When a chemically disordered alloy of YMn0.25Ti0.75O3 [Pnma, #62] is calculated with r2SCAN+U, the energy of formation is -3.5 eV/atom.
We ran DFT-HSE06 on the (0 0 1) face of gamma-copper(II) pyrovanadate (terminated by half a layer of Cu, with O, 2 O and V beneath, from the bulk band edges) and found that its electron affinity is 4.5 eV.
When the (10-11) face of hexagonal Hf9Mo4Si [P6_3/mmc, #194] (Mo-terminated, with Hf beneath and, on the other side, Hf-terminated, with 2 Mo beneath) is calculated with DFT-r2SCAN, the mean surface energy is 2.34 J/m² and the mean tensile surface stress averaged over directions is 2.0 N/m.
When the (10-10) surface of Sr3Te2Se [P-3m1] (ending in half a plane of SrSe over SrTe) is calculated with r2SCAN+rVV10, the outer atoms move out from slab middle (Sr) is -0.25 Å and the outer atoms move out from slab middle (Se) is -0.26 Å.
When Li incorporated on the Sr sublattice in orthorhombic SrIn2Se4 [Fddd, #70] (site 16f at 0.12 0.37 0.12, in the growth that favours it most) is calculated with r2SCAN+rVV10 with HSE06 band edges (remark: further charges may be stable), the formation energy with Fermi level in mid gap is 0.78 eV.
When the (010) surface of LaNi4Si [Cmmm] (ending in half a plane of LaSi over Ni) is calculated with DFT-r2SCAN, the surface energy is 1.7 J/m2.
We ran DFT-r2SCAN on the (0 1 0) face of monoclinic Cu2CdGeSe3S [Cm, #8] (CuSe-terminated, with CdGeSeS beneath) and found that its calculated gap at face is 0.30 eV.
We ran r2SCAN with HSE06 band edges on a Zn vacancy defect in defect chalcopyrite zinc gallium selenide [I-4, #82] and found that its emission width at 300 K (electron capture at charge -1) is 0.31 eV.